Calculated properties

Task: estimate the LC-ωPBE-D3(BJ)/SMD//B3LYP-D4 result for the aqueous cleavage of the Si-N bond of SiF3-N(SiH3)2 (a cluster model of silicon nitride) by HF2⁻ (2 further explicit waters, etchant at 1 mol/L, an alternative to the lowest path found, associative path) (remark: this method missed its lab check; ωB97M-V's Si-N barriers are far below those from measured etch rates).
Answer: Gibbs energy barrier at 25 °C (largest rise from the reactants or any minimum reached first) 32.9 kJ/mol

Q: What does ωB97M-V/C-PCM//B3LYP-D4 give for the aqueous oxidation of the Si-Si bond of SiH(NH2)2-SiH3 (a cluster model of silicon-rich nitride) by peracetic acid (3 further explicit waters, etchant at 1 mol/L, multistep oxidation) (remark: this method missed its lab check)?
A: The Gibbs energy barrier at 25 °C (largest rise from the reactants or any minimum reached first) is 42.0 kJ/mol and the log10 of the Eyring rate per bond in s⁻¹ (25 °C, 1 mol/L of etchant) is 5.4.

Q: What does DLPNO-CCSD(T)/CBS//B3LYP-D4 plus ωB97M-V/SMD solvation give for the oxidative attack of H2O2 on the Si–Si bond of Si(SiH3)F2–SiH3 (a cluster representing silicon) in water (2 further explicit waters, etchant at 1 mol/L, multistep oxidation) (remark: this method missed its lab check)?
A: The Gibbs energy barrier at 25 °C (largest rise from the reactants or any minimum reached first) is 79.4 kJ/mol and the log10 of the Eyring rate per bond in s⁻¹ (25 °C, 1 mol/L of etchant) is -1.1.

Q: What does r2SCAN-D4/SMD//B3LYP-D4 give for the aqueous cleavage of the Ge-Ge bond of GeH3-GeH3 (a cluster model of germanium) by HF2⁻ with NH4⁺ (3 further explicit waters, etchant at 1 mol/L, its parts already together, direct path with no adduct) (remark: this method missed its lab check; ωB97M-V's barriers for Ge and SiGe are far above those from measured etch rates)?
A: The Gibbs energy barrier at 25 °C (largest rise from the reactants or any minimum reached first) is 143.7 kJ/mol and the log10 of the Eyring rate per bond in s⁻¹ (25 °C, 1 mol/L of preassociated etchant) is -12.4.

Q: What does PBE0-D3(BJ)/SMD//B3LYP-D4 give for H3PO4-facilitated water attack on cluster-modeled SiGe (Ge(SiH3)3-SiH3) with Ge-Si bond rupture in an aqueous medium (3 further explicit waters, etchant at 1 mol/L, direct path with no adduct) (remark: this method missed its lab check; ωB97M-V's barriers for Ge and SiGe are far above those from measured etch rates)?
A: The Gibbs energy barrier at 25 °C (largest rise from the reactants or any minimum reached first) is 199.8 kJ/mol and the log10 of the Eyring rate per bond in s⁻¹ (25 °C, 1 mol/L of etchant) is -22.2.

Q: What does r2SCAN-D4/SMD//B3LYP-D4 give for water attack on B(OH)2–OSi(OH)3 with B–O bond rupture in the aqueous phase (molecular model of borosilicate glass) (6 further explicit waters, in pure water, associative path) (remark: this method missed its lab check)?
A: The Gibbs energy barrier at 25 °C (largest rise from the reactants or any minimum reached first) is 33.8 kJ/mol and the log10 of the Eyring rate per bond in s⁻¹ (25 °C, in pure water) is 6.9.

Q: What does ωB97M-V/SMD//B3LYP-D4 give for the wet-etch step in which aqueous H2PO4⁻ breaks the Si-N bond of the SiCN cluster model Si(CH2SiH3)(OH)2-NHSiH3 (3 further explicit waters, etchant at 1 mol/L, associative path) (remark: this method missed its lab check; ωB97M-V's Si-N barriers are far below those from measured etch rates)?
A: The Gibbs energy barrier at 25 °C (largest rise from the reactants or any minimum reached first) is 63.4 kJ/mol, the log10 of the Eyring rate per bond in s⁻¹ (25 °C, 1 mol/L of etchant) is 1.7 and the log10 of the second-order Eyring rate constant per bond in L mol⁻¹ s⁻¹ (25 °C, dilute limit) is 1.7.

Task: estimate the r2SCAN-D4/SMD//B3LYP-D4 result for the aqueous cleavage of the Y-O bond of Y(OH)F(H2O)-OY(OH)2(H2O) (a cluster model of Y2O3) by acid hydrolysis with H3O⁺ (3 further explicit waters, etchant at 1 mol/L, hydrolysis) (remark: this method missed its lab check; the metal has fewer neighbors than in many solids, so may react far more easily than its film; the metal may hold too few waters; ωB97M-V's barriers on metals are below measured ones; forms with a further bridge, which can be much lower, were left out).
Answer: Gibbs energy barrier at 25 °C (largest rise from the reactants or any minimum reached first) 42.9 kJ/mol and log10 of the Eyring rate per bond in s⁻¹ (25 °C, 1 mol/L of etchant) 5.3

Task: estimate the PBE0-D3(BJ)/SMD//B3LYP-D4 result for aqueous hydrolysis of the B-N bond in the boron nitride cluster model B(NH2)(OH)-NHB(NH2)2 (3 further explicit waters, in pure water, an alternative to the lowest path found, associative path) (remark: this method missed its lab check).
Answer: Gibbs energy barrier at 25 °C (largest rise from the reactants or any minimum reached first) 83.4 kJ/mol

Task: estimate the ωB97M-V/C-PCM//B3LYP-D4 result for the aqueous cleavage of the Hf-O bond of Hf(OH)3-OAl(OH)2(H2O) (a cluster model of doped or mixed HfO2) by HF with H3O⁺ (3 further explicit waters, etchant at 1 mol/L, its parts already together, a path on which the metal first binds the new group) (remark: this method missed its lab check; the metal has fewer neighbors than in many solids, so may react far more easily than its film; the metal may hold too few waters; ωB97M-V's barriers on metals are below measured ones; forms with a further bridge, which can be much lower, were left out).
Answer: Gibbs energy barrier at 25 °C (largest rise from the reactants or any minimum reached first) 54.4 kJ/mol and log10 of the Eyring rate per bond in s⁻¹ (25 °C, 1 mol/L of preassociated etchant) 3.3

Q: What does PBE0-D3(BJ)/SMD//B3LYP-D4 give for aqueous-phase Si–C scission by OH⁻ in the SiF3-CH2Si(OH)3 cluster model of SiC or SiCO (3 further explicit waters, etchant at 1 mol/L, associative path) (remark: this method missed its lab check)?
A: The Gibbs energy barrier at 25 °C (largest rise from the reactants or any minimum reached first, even off the path) is 137.3 kJ/mol and the log10 of the Eyring rate per bond in s⁻¹ (25 °C, 1 mol/L of etchant) is -11.3.

Task: estimate the LC-ωPBE-D3(BJ)/SMD//B3LYP-D4 result for solution-phase oxidation of the Si-Si linkage of SiH(OSiH3)2-SiH3 (a molecular cluster representing silicon's native oxide) by H2O2 together with NH3 in water (3 further explicit waters, etchant at 1 mol/L, its parts already together, multistep oxidation) (remark: this method missed its lab check; rough, as its top isn't a saddle).
Answer: Gibbs energy barrier at 25 °C (largest rise from the reactants or any minimum reached first) 75.8 kJ/mol and log10 of the Eyring rate per bond in s⁻¹ (25 °C, 1 mol/L of preassociated etchant) -0.5

Q: What does LC-ωPBE-D3(BJ)/SMD//B3LYP-D4 give for the aqueous cleavage of the Zr-O bond of Zr(OH)3-OZr(OH)3 (a cluster model of ZrO2) by water (no further explicit waters, etchant at 1 mol/L, hydrolysis) (remark: this method missed its lab check; the metal has fewer neighbors than in many solids, so may react far more easily than its film; the metal may hold too few waters; ωB97M-V's barriers on metals are below measured ones; forms with a further bridge, which can be much lower, were left out)?
A: The Gibbs energy barrier at 25 °C (largest rise from the reactants or any minimum reached first) is 54.4 kJ/mol and the log10 of the Eyring rate per bond in s⁻¹ (25 °C, in pure water) is 3.3.

Task: estimate the PBE0-D3(BJ)/SMD//B3LYP-D4 result for the aqueous cleavage of the Si-N bond of SiF3-NHSiH3 (a cluster model of silicon nitride) by water (4 further explicit waters, in pure water, associative path) (remark: this method missed its lab check; rough, as its top isn't a saddle; ωB97M-V's Si-N barriers are far below those from measured etch rates).
Answer: Gibbs energy barrier at 25 °C (largest rise from the reactants or any minimum reached first) 27.1 kJ/mol and log10 of the Eyring rate per bond in s⁻¹ (25 °C, in pure water) 8.0

Q: What does ωB97M-V/SMD//B3LYP-D4 give for the aqueous cleavage of the W-O bond of WO2(OH)-OWO2OH (a cluster model of WO3) by H2SO4 (3 further explicit waters, etchant at 1 mol/L, its parts already together, a path on which the metal first binds the new group) (remark: this method missed its lab check; the metal has fewer neighbors than in many solids, so may react far more easily than its film; the metal may hold too few waters; ωB97M-V's barriers on metals are below measured ones; forms with a further bridge, which can be much lower, were left out)?
A: The Gibbs energy barrier at 25 °C (largest rise from the reactants or any minimum reached first) is 36.4 kJ/mol and the log10 of the Eyring rate per bond in s⁻¹ (25 °C, 1 mol/L of preassociated etchant) is 6.4.

Q: What does LC-ωPBE-D3(BJ)/SMD//B3LYP-D4 give for the aqueous cleavage of the Si-O bond of SiF-O at a corner of the prism Si6O9, on the edge between its two triangles, whose other corners bear H (a cluster model of SiO2) by HF2⁻ (3 further explicit waters, etchant at 1 mol/L, associative path) (remark: this method missed its lab check)?
A: The Gibbs energy barrier at 25 °C (largest rise from the reactants or any minimum reached first) is 44.1 kJ/mol and the log10 of the Eyring rate per bond in s⁻¹ (25 °C, 1 mol/L of etchant) is 5.1.

Q: What does r2SCAN-D4/SMD//B3LYP-D4 give for bond-breaking attack by aqueous F⁻ on the Si–O bond of the Zr-silicate model cluster SiF3–OZr(OH)3 (3 further explicit waters, etchant at 1 mol/L, associative path) (remark: this method missed its lab check; the metal has fewer neighbors than in many solids, so may react far more easily than its film; the metal may hold too few waters; forms with a further bridge, which can be much lower, were left out)?
A: The Gibbs energy barrier at 25 °C (largest rise from the reactants or any minimum reached first) is 39.3 kJ/mol and the log10 of the Eyring rate per bond in s⁻¹ (25 °C, 1 mol/L of etchant) is 5.9.

Task: estimate the r2SCAN-D4/SMD//B3LYP-D4 result for the wet-etch step in which aqueous HF2⁻ breaks the Si-Ge bond of the SiGe cluster model Si(GeH3)(OH)F-GeH3 (3 further explicit waters, etchant at 1 mol/L, associative path) (remark: this method missed its lab check; the vibrations don't confirm a saddle; ωB97M-V's barriers for Ge and SiGe are far above those from measured etch rates).
Answer: Gibbs energy barrier at 25 °C (largest rise from the reactants or any minimum reached first) 33.2 kJ/mol and log10 of the Eyring rate per bond in s⁻¹ (25 °C, 1 mol/L of etchant) 7.0

Task: estimate the LC-ωPBE-D3(BJ)/SMD//B3LYP-D4 result for the aqueous oxidation of the Si-B bond of SiH2(OH)-BH3⁻ (a cluster model of boron-doped silicon) by H2O2 with HCl (3 further explicit waters, etchant at 1 mol/L, its parts already together, one-step oxidation) (remark: this method missed its lab check; another of the molecules may react from a side branch more easily; a lower path may exist).
Answer: Gibbs energy barrier at 25 °C (largest rise from the reactants or any minimum reached first, even off the path) 136.0 kJ/mol and log10 of the Eyring rate per bond in s⁻¹ (25 °C, 1 mol/L of preassociated etchant) -11.0

Q: What does PBE0-D3(BJ)/SMD//B3LYP-D4 give for bond-breaking attack by aqueous F⁻ on the Si–O bond of the Al-silicate model cluster SiF3–OAl(OH)2(H2O) (3 further explicit waters, etchant at 1 mol/L, an alternative to the lowest path found, associative path) (remark: this method missed its lab check; the metal has fewer neighbors than in many solids, so may react far more easily than its film; the metal may hold too few waters; forms with a further bridge, which can be much lower, were left out)?
A: The Gibbs energy barrier at 25 °C (largest rise from the reactants or any minimum reached first) is 41.4 kJ/mol.

Q: What does LC-ωPBE-D3(BJ)/SMD//B3LYP-D4 give for the reaction in which H2O2 keeps its own O–O bond while splitting the Y–O bond of Y(OH)2(H2O)–OSi(OH)3 (a cluster model of yttrium silicate) in water (3 further explicit waters, etchant at 1 mol/L, a path on which the metal first binds the new group) (remark: this method missed its lab check; the metal has fewer neighbors than in many solids, so may react far more easily than its film; the metal may hold too few waters; ωB97M-V's barriers on metals are below measured ones; forms with a further bridge, which can be much lower, were left out)?
A: The Gibbs energy barrier at 25 °C (largest rise from the reactants or any minimum reached first) is 35.2 kJ/mol and the log10 of the Eyring rate per bond in s⁻¹ (25 °C, 1 mol/L of etchant) is 6.6.

Task: estimate the LC-ωPBE-D3(BJ)/SMD//B3LYP-D4 result for the aqueous cleavage of the Si-H bond of SiH2(SiH3)-H (a cluster model of silicon) by water (helped by H3PO4) (3 further explicit waters, etchant at 1 mol/L, direct path with no adduct) (remark: this method missed its lab check).
Answer: Gibbs energy barrier at 25 °C (largest rise from the reactants or any minimum reached first) 132.2 kJ/mol and log10 of the Eyring rate per bond in s⁻¹ (25 °C, 1 mol/L of etchant) -10.4

Q: What does LC-ωPBE-D3(BJ)/SMD//B3LYP-D4 give for hydrolytic cleavage of the silicon–carbon bond in SiF3-CH2Si(OH)3 (a molecular model for SiC or SiCO) by H3O⁺ in aqueous acid (3 further explicit waters, etchant at 1 mol/L, associative path) (remark: this method missed its lab check; probably too high, as the hydronium must stay beside the bond)?
A: The Gibbs energy barrier at 25 °C (largest rise from the reactants or any minimum reached first) is 183.7 kJ/mol and the log10 of the Eyring rate per bond in s⁻¹ (25 °C, 1 mol/L of etchant) is -19.4.

Q: What does ωB97M-V/SMD//B3LYP-D4 give for the aqueous cleavage of the Si-O bond of Si(CH3)(OH)2-OSiH3 (a cluster model of a low-k organosilicate) by HF2⁻ (4 further explicit waters, etchant at 1 mol/L, an alternative to the lowest path found, associative path) (remark: this method missed its lab check)?
A: The Gibbs energy barrier at 25 °C (largest rise from the reactants or any minimum reached first) is 59.3 kJ/mol.